Task: estimate the rev-vdW-DF2 result for the reaction Ru(Me-amd)2(CO)2* → Ru(CH3NC(CH2)NCH3)(Me-amd)(CO)2* + H* on Ru(10-11) (Me-amd: N,N'-dimethylacetamidinate) (remark: this method missed its lab check).
Answer: forward activation barrier from the adsorbed reactant 0.31 eV and transition-state level on the energy profile, with the gas-phase reactant as zero -5.06 eV

Q: What does optB88-vdW//rev-vdW-DF2 give for the reaction HCOOH* + Br* → HCOO* + HBr* on Mo(110) precovered with 5.3 Br per nm² (1.12 nm² cell) (remark: not checked against measurements; the layer rearranges into a higher form than its reference, and a lower one may exist)?
A: The energy change of the surface reaction, each species adsorbed on its own is 0.86 eV.

Task: estimate the ωB97M-V without VV10//ωB97X-D3(BJ) result for gaseous GeF3Br (name: bromotrifluorogermane) (remark: not checked against measurements).
Answer: average static electronic dipole polarizability 7.16 Å^3

Q: What does ωB97M-V//ωB97X-D3(BJ) give for the gas-phase ion-pair formation e⁻ + La(iPr-fmd) → La⁺ + iPr-fmd⁻ + e⁻ (iPr-fmd: N,N'-diisopropylformamidinato) (remark: not checked against measurements; a ground state's spin is unsure; an atom's spin-orbit lowering may be too small)?
A: The 0 K thermochemical threshold energy is 8.03 eV.

Q: What does rev-vdW-DF2 give for single cesium adatom on suspended monolayer TaS₂ (1H polytype) without defects (at the saddle point for penetration through the sheet)?
A: The distortion energy of the sheet is 8.20 eV.

Q: What does LAK on r2SCAN geometries give for a Zn atom (bonded to 4 O; 3.46 Å from the defect) at an O vacancy (charge +2; the missing O was bonded to 4 In; nearest metals In at 2.1 Å, In at 2.2 Å, In at 2.4 Å, In at 2.8 Å and Zn at 3.0 Å) in amorphous In-Zn oxide (In:Zn = 1:2) (remark: such values missed their lab check; a learned potential made the glass; includes a lasting rearrangement of the glass; the sign means little, as η is near 1)?
A: The electric quadrupole interaction constant C_Q(⁶⁷Zn) is 19.0 MHz.

Q: What does DLPNO-CCSD(T)/CBS//B3LYP-D4 plus ωB97M-V/SMD solvation give for the breaking of the silicon-silicon bond in Si(OH)₃-SiH₃ (a molecular model of silicon) by HF under aqueous conditions (3 additional explicit H₂O, etchant at 1 mol L⁻¹, associative reaction path) (remark: this method missed its lab check; the change with temperature is unreliable)?
A: The log₁₀(k_TST/s⁻¹) per bond (80 °C, [etchant] = 1 M) is -0.8.

Task: estimate the HSE result for monoclinic (P21/c) ZrO2 with Ti on 25% of the cation sites (stress-free, one quasi-random Zr24Ti8O64 cell) (remark: not checked against measurements).
Answer: min(a_pc, b_pc, c_pc) 5.074 Å, b_pc (a_pc ≤ b_pc ≤ c_pc) 5.107 Å and longest edge of the pseudocubic cell 5.297 Å

Q: What does r2SCAN-D4//ωB97X-D3(BJ) give for the gas-phase oxygen transfer CoCp(CO) + N2O → CoOCp(CO) + N2 (remark: the same calculation in ωB97M-V missed its lab check on transition metals' reaction enthalpies; a species has a lower, rearranged form)?
A: The enthalpy of reaction at 298 K is -139.6 kJ mol⁻¹.

Q: What does r2SCAN+rVV10 give for ZrO₂ in the tetragonal P42/nmc structure with Al replacing 18.8% of the cations, charge-balanced by vacancies on 4.69% of the O sites (0 GPa, Zr₂₆Al₆O₆₁ quasirandom supercell, single configuration) (remark: this method missed its lab check; the tetragonal cell is distorted, and is tetragonal only on average)?
A: The ⟨ε^S⟩, static relative permittivity is 24.9, the lowest eigenvalue of the clamped static dielectric tensor is 20.2, the ε_2^S (static, ε_1^S ≤ ε_2^S ≤ ε_3^S, principal values) is 26.5 and the highest principal static relative permittivity at constant strain is 28.1.

Q: What does r2SCAN with semicore states give for an O atom (bonded to 1 In, 1 Ga and 2 Zn at 1.94 to 2.19 Å) (the lower in coupling of 2 such) in amorphous 1:3:2 indium-gallium-zinc oxide (undefected host, quenched structure no. 3) (remark: such values missed their lab check; a learned potential made the glass)?
A: The nuclear quadrupole coupling constant C_Q of ¹⁷O is 1.45 MHz.

Task: estimate the vdW-DF2 result for Si2Cl6 adsorbed on bare W(110) (coverage 0.88 per nm², intact) (remark: the same calculation in r2SCAN+rVV10 missed its lab check; at best metastable, as a reacted form is lower in r2SCAN+rVV10).
Answer: E_ads (negative for stable adsorption) -0.47 eV

Q: What does r2SCAN+rVV10 give for single Co atom on freestanding monolayer 1H-MoSe₂ with one Mo and three adjacent Se atoms removed from the upper face (adsorbed from above)?
A: The Bader charge on the Co atom is 0.30 e, the Hirshfeld moment on Co is 1.29 μB, the total spin magnetic moment is 1 μB, the shortest cobalt–selenium distance is 2.36 Å and the shortest cobalt–molybdenum distance is 2.53 Å.

Q: What does r²SCAN give for an In atom (neighbours O at 2.02, 2.10, 2.16, 2.17 and 2.22 Å; nearest metal Ga at 2.92 Å; 2.42 Å from the defect) at an O vacancy (charge +2; the missing O was bonded to 3 In and 1 Ga; nearest metals Ga at 2.1 Å, In at 2.3 Å, In at 2.4 Å, In at 2.5 Å and Zn at 3.1 Å) in InGaZnO₄ with an amorphous structure (remark: not checked against measurements; a learned potential made the glass; includes a lasting rearrangement of the glass; without the cell's charged background, about 0.2 eV higher per unit of positive charge; with the core hole its sign may differ)?
A: The initial-state In 1s binding energy relative to the average for indium in the defect-free film is 0.35 eV and the initial-state chemical shift of the In 1s XPS binding energy from the same atom's defect-free value is 0.65 eV.

Q: What does HSE give for a F dopant on an O site complexed with a C dopant on an O site in ordered Hf₀.₅Zr₀.₅O₂ [Pc, #7] (alloy with ordered site occupancies, energetically preferred defect structure taken separately for each charge) (remark: its two charges lie on unlike sites or axes; not checked against measurements)?
A: The (-1/+1) charge transition level above the VBM is 2.90 eV, the pressure derivative of the (+1/-1) level position above the valence-band maximum is -1 meV/GPa and the rate of change with pressure of E_C − E_T for the (+1/-1) level is 12 meV/GPa.

Task: estimate the GGA-PBEsol result for a Sc dopant on a Ni site in B2 nickel monoaluminide (remark: not checked against measurements).
Answer: relaxation volume ΔV_rel 13.6 Å^3, strain derivative of the formation energy under tensile biaxial strain in the (001) plane -102 meV/% and ∂E_form/∂ε for [100] uniaxial loading with free lateral relaxation, tensile strain positive -31 meV/%